Calculated properties

| crystal | symmetry | lab value | method | result |
|---|---|---|---|---|
| Lu2Al2C3 | R-3m | - | HSE06 hybrid DFT | computed least direct gap 0.78 eV; computed band gap with spin-orbit coupling 0.25 eV |
| InP(110) | - | ionisation energy = 5.68 eV (single crystal, (110) face, photoelectric threshold) | r²SCAN+rVV10 | ionization potential 5.4 eV |